Computed values

[r2SCAN+rVV10] Y4AgTe3 (Cmmm): electrons per atom (filled shells, Te 5p) = 4.5, band centre from the Fermi level (filled shells, Te 5p) = -4.22 eV
[r2SCAN+rVV10] tetragonal SnSr2BaN (P4/mmm): unscreened plasma energy of free electrons = 3.00 eV, least unscreened plasma energy over polarisations = 2.67 eV, lowest plasmon = 1.41 eV, width of clear window above plasmon = 0.00 eV, sunlight absorbed by an opaque piece = 65 %, daylight through a 10 nm film = 57 %
[r²SCAN] tetragonal Ir2Rh5Mn (I4/mmm): interband ε2 (3 eV) = 20, interband ε2 (5 eV) = 5.2
[r²SCAN] tetragonal MnCu2SiS4 (I-42m): bulk modulus = 83 GPa
[r²SCAN] La3NiGa (C2/m): elastic constant (C46) = 1.4 GPa
[r2SCAN+rVV10] AuSe2Br (Cm): absorption of a small sphere in water (400 to 700 nm) = 17 μm²/μm³, absorption of a small sphere in water (700 to 1350 nm) = 2.8 μm²/μm³
[r²SCAN] orthorhombic YGdS3 (Pnma): mean spins with what they induce (Gd) = 7 μB
[r²SCAN] rhombohedral Zn3Au4 (R-3): energy of formation = -0.2 eV per atom
[r²SCAN] cubic HgNi4Np (F-43m): interband ε2 (3 eV) = 15, interband ε2 (5 eV) = 8.9
[r²SCAN] TaW5Mo4 (P4/mmm): volume = 16 Å³ per atom
[r²SCAN] orthorhombic Pt2RuY5 (Pbam): states at the Fermi level = 0.58 per eV per atom
[r2SCAN+rVV10] triclinic C16H16N2O2S (P-1): mean Bader basin volume (C) = 9.9 Å³, mean Bader basin volume (H) = 6.0 Å³, mean Bader basin volume (O) = 15.5 Å³, mean Bader basin volume (N) = 12.9 Å³, mean Bader basin volume (S) = 31.9 Å³
[r²SCAN] tetragonal Zn9Mg4Ba (I4/mcm): energy of formation = -0.2 eV per atom
[r²SCAN] monoclinic RhZnCa2O6 (C2/m): elastic constant (C44) = 44.8 GPa, elastic constant (C55) = 57.7 GPa, elastic constant (C66) = 28.4 GPa, elastic constant (C15) = -16.4 GPa, elastic constant (C25) = -7.9 GPa, elastic constant (C35) = -22.8 GPa
[r²SCAN] BiIrS (Pca21): gap slope with pressure = -6.7 meV/GPa, theoretical gap slope with log volume = 0.93 eV, theoretical least direct gap slope with log volume = 0.04 eV, hydrostatic bulk modulus = 139 GPa
[r2SCAN+rVV10] trigonal SnTmTlBr6 (P312): volume = 36 Å³ per atom
[r2SCAN+rVV10] C10H9ClN2O6 (P-1): hole mass (along a) = 1.8 m_e
[r²SCAN] cubic RhPd2Sb (F-43m): colour CIELAB (L*) = 78, colour CIELAB (a*) = 4, colour CIELAB (b*) = 9, colour CIELAB (C*) = 10
[r²SCAN] Nb5Cu4Ge4 (I4/m) (remark: metallic, and in good metals electrons carry most of the heat): bulk over shear modulus = 2.03, longitudinal sound speed = 5.91 km/s, transverse sound speed = 3.22 km/s, mean sound speed = 3.60 km/s, Debye temperature = 434 K, minimum lattice thermal conductivity = 1.1 W/(m K)
[r²SCAN] Sc2AgAu2Zn3 (P-4m2): theoretical band gap with spin-orbit coupling = 0.00 eV
[r²SCAN] tetragonal Al3Pt4MgSr2 (P-4m2): field gradient Vzz (Sr) = -1.84 ×10²¹ V/m², field gradient's asymmetry (Sr) = 0.97, quadrupole coupling size (Sr) = 13.6 MHz, highest NQR line (Sr) = 2.08 MHz, field gradient Vzz (Mg) = 1.09 ×10²¹ V/m², field gradient's asymmetry (Mg) = 0.00
[r²SCAN] orthorhombic Ru5Ta6Ti (Cmmm): mean Bader basin volume (Ti) = 10.4 Å³, mean Bader basin volume (Ta) = 14.4 Å³, mean Bader basin volume (Ru) = 18.4 Å³
[r²SCAN] hexagonal SnAuCe (P63/mmc): field gradient Vzz (Sn) = -5.81 ×10²¹ V/m², field gradient's asymmetry (Sn) = 0.01
[r2SCAN+rVV10 shifted to the HSE06 gap] cubic GdNaK2Cl6 (Fm-3m): onset of direct absorption at 10 per μm = 7.40 eV, direct absorption at 589 nm = 0.00 per μm, efficiency of an ideal solar cell 0.5 μm thick by direct absorption = 0.0 %
[r²SCAN] La3Rh2Cu2Si4 (Immm): volume = 20 Å³ per atom
[r2SCAN+rVV10] monoclinic C6H10Cl6O2 (P21/c): mean Bader charge (C) = 0.43 e, mean Bader charge (H) = 0.08 e, mean Bader charge (O) = -1.11 e, mean Bader charge (Cl) = -0.19 e
[r²SCAN] Rb3Ho2TmO6 (C2/m): electrons per atom (filled shells, Rb 4p) = 5.9, band centre from the valence band top (filled shells, Rb 4p) = -10.02 eV, electrons per atom (filled shells, Ho 5d) = 1.3, band centre from the valence band top (filled shells, Ho 5d) = -1.66 eV, electrons per atom (filled shells, Tm 5d) = 1.3, band centre from the valence band top (filled shells, Tm 5d) = -1.64 eV
[r2SCAN+rVV10] monoclinic Ba3Si2As4 (C2/c): bulk modulus = 43 GPa
[r²SCAN] Ti3Nb (I4/mmm): mean Bader charge (Ti) = 0.49 e, mean Bader charge (Nb) = -1.47 e
[r²SCAN] orthorhombic PtPd2Ca3 (Cmmm): mean Bader basin volume (Ca) = 13.1 Å³, mean Bader basin volume (Pd) = 28.6 Å³, mean Bader basin volume (Pt) = 30.9 Å³
[r2SCAN+rVV10] TlCuRhCl6 (C2): energy of formation = -0.9 eV per atom
[r²SCAN] MnSn3 (P-1): nearest neighbours (Mn–Sn) = 2.80 Å